| Crystal | System | Method | Remark | Isotropic ⁶⁷Zn hyperfine coupling [MHz] | Principal ⁶⁷Zn hyperfine value (smallest in size) [MHz] | Principal ⁶⁷Zn hyperfine value (middle in size) [MHz] | Principal ⁶⁷Zn hyperfine value (largest in size) [MHz] |
|---|---|---|---|---|---|---|---|
| a-InZnO (In:Zn = 1:5) | Zn atom (neighbours O at 1.97, 1.97, 1.99 and 2.04 Å; nearest metal Zn at 2.93 Å; 4.66 Å from the defect) at an O vacancy with one H 2.1 Å away (charge 0; as H on metal; the missing O was bonded to 4 Zn; the metals nearest to the vacant site are Zn at 1.9 Å, Zn at 2.0 Å, Zn at 2.1 Å, Zn at 2.4 Å and Zn at 2.7 Å) | r²SCAN | not checked against measurements; a learned potential made the glass; it may ionize in a larger cell; the isotropic part lacks core polarization; this form is never the stable one in HSE06 | 18.1 | 17.7 | 17.8 | 18.7 |
| amorphous indium gallium zinc oxide with an atomic ratio of In:Ga:Zn = 2:3:1 | Zn atom (neighbours O at 1.97, 2.01, 2.02 and 2.24 Å; nearest metal Ga at 2.97 Å; 2.05 Å from the defect) at an O vacancy holding one H (charge 0; as H on metal; the missing O was bonded to 1 In, 2 Ga and 1 Zn; nearest metals Ga at 1.9 Å, Zn at 2.1 Å, Ga at 2.5 Å, In at 2.7 Å and Ga at 3.3 Å) | r²SCAN | not checked against measurements; a learned potential made the glass; it may ionize in a larger cell; the isotropic part lacks core polarization; this form is never the stable one in HSE06 | 153 | 147 | 149 | 162 |
| amorphous indium gallium zinc oxide with an atomic ratio of In:Ga:Zn = 2:1:3 | Zn atom (neighbours O at 1.94, 1.95, 1.97 and 2.06 Å; nearest metal In at 3.06 Å; 2.56 Å from the defect) at an O vacancy with one H 2.1 Å away (charge 0; as H on metal; the missing O was bonded to 2 In, 1 Ga and 1 Zn; the metals nearest to the vacant site are In at 1.7 Å, In at 1.8 Å, Ga at 2.5 Å, Zn at 2.6 Å and Zn at 3.2 Å) | HSE06 on r²SCAN geometries | not checked against measurements; a learned potential made the glass; the isotropic part lacks core polarization; this form is never the stable one in HSE06 | -7.0 | -5.9 | -7.5 | -7.6 |
| amorphous Ga-Zn oxide (Ga:Zn = 2:1) | Zn atom (neighbours O at 1.99, 2.02 and 2.04 Å; H at 1.71 Å; nearest metal Zn at 2.90 Å; 1.71 Å from the defect) at an O vacancy with one H 3.0 Å away (charge 0; as H on metal; the missing O was bonded to 2 Ga and 2 Zn; the metals nearest to the vacant site are Ga at 1.9 Å, Zn at 2.1 Å, Ga at 2.1 Å, Zn at 3.2 Å and Ga at 3.2 Å) | LAK on r²SCAN geometries | not checked against measurements; a learned potential made the glass; the isotropic part lacks core polarization; this form is never the stable one in HSE06 | 44.1 | 41.2 | 42.2 | 49.1 |
| a-GaZnO (Ga:Zn = 5:1) | Zn atom (neighbours O at 1.90, 1.96, 1.98 and 2.06 Å; nearest metal Zn at 3.00 Å; 2.45 Å from the defect) at an O vacancy with two H 3.8 and 4.0 Å away (charge +1; as unbonded H and H on metal; the missing O was bonded to 3 Ga; the metals nearest to the vacant site are Ga at 1.7 Å, Ga at 2.1 Å, Ga at 2.5 Å, Ga at 3.0 Å and Ga at 3.4 Å) | HSE06 on r²SCAN geometries | a learned potential made the glass; the isotropic part lacks core polarization; this form is never the stable one in HSE06 | -14.3 | -13.2 | -14.6 | -15.2 |
| amorphous Ga-Zn oxide (Ga:Zn = 1:5) | Zn atom (neighbours O at 1.97, 1.99 and 2.03 Å; nearest metal Zn at 2.54 Å; 4.5 Å from the defect) with the most spin in its sphere at an O vacancy holding one H (charge 0; as H on metal; the missing O was bonded to 2 Ga and 1 Zn; nearest metals Ga at 1.9 Å, Ga at 2.1 Å, Zn at 2.5 Å, Zn at 2.8 Å and Zn at 2.8 Å) | r²SCAN | not checked against measurements; a learned potential made the glass; it may ionize in a larger cell; the isotropic part lacks core polarization; this form is never the stable one in HSE06 | 380 | 368 | 373 | 399 |
| InGaZnO4 in a low-density amorphous state at 4.75 g/cm³ | Zn atom (neighbours O at 1.85, 1.95 and 2.01 Å; nearest metal In at 2.99 Å; 2.25 Å from the defect) at an O vacancy with one H 3.1 Å away (charge 0; as H on metal; the missing O was bonded to 1 In, 1 Ga and 1 Zn; the metals nearest to the vacant site are In at 1.7 Å, Zn at 2.2 Å, Zn at 3.2 Å, In at 3.4 Å and Ga at 3.4 Å) | LAK on r²SCAN geometries | not checked against measurements; a learned potential made the glass; the isotropic part lacks core polarization; this form is never the stable one in HSE06 | 5.3 | 3.2 | 4.5 | 8.1 |